Computed values

## FePtNi6 [P4/mmm]
EAM (force field) results
remark: without LO-TO splitting
highest-frequency Γ mode without LO–TO splitting: 308 cm^-1